First-principles data

Within r2SCAN ΔSCF, the complex formed by a P substitutional on Si and a P substitutional on Si (PSi–PSi) in HfSiO4 [I41/amd, tetragonal] (charge 0, atom: P with 4 O at 1.54 to 1.55 Å, part of the defect) (remark: such values missed their lab check, which had only other elements) is found to have a ΔE_B(P 2p) relative to P_Si (q = +1) of -0.29 eV, an initial-state contribution to the P 2p core-level shift relative to substitutional P on the Si site in charge state +1 of -0.29 eV and a core-hole screening contribution to the P 2p binding-energy shift with respect to substitutional P_Si with charge +1 of 0.00 eV.
P on C's site next to Sc on Si's site in 4H-SiC [P63mc] (4H polytype, charge 0, on the C site with 4 Si at 1.89 Å and the Si site with 4 C at 1.88 to 1.89 Å, atom: P with 3 Si at 2.14 Å and 1 Sc at 2.43 Å, part of the defect) was studied in PBEsol ΔSCF on r2SCAN geometries (remark: such values missed their lab check, which had only other elements), where its ΔE_B(P 2p) relative to P_Si (q = +1) equals -3.76 eV.
Within r2SCAN ΔSCF, the complex formed by H at an interstitial site and a P vacancy (H(i)–V(P)) in cubic GaP (charge 0, atom: P with 4 Ga at 2.37 to 2.41 Å, 3.7 Å from the defect) (remark: such values missed their lab check, which had only other elements; one k-point can split like atoms by about 0.3 eV) is found to have a ΔE_B(P 2p) relative to the perfect crystal of 0.12 eV, an initial-state P 2p binding-energy shift with respect to the pristine crystal of 0.19 eV and a final-state relaxation contribution to the P 2p BE shift from the perfect-lattice value of -0.07 eV.
A Li substitutional on In (LiIn) in zinc-blende InP [F-43m, cubic] (charge -2, atom: P with 1 Li at 2.43 Å and 3 In at 2.52 Å, 2.4 Å from the defect) was studied in HSE06 ΔSCF on r2SCAN geometries (remark: such values missed their lab check, which had only other elements; one k-point can split like atoms by about 0.3 eV), where its ΔE_B(P 2p) relative to the perfect crystal equals -1.05 eV.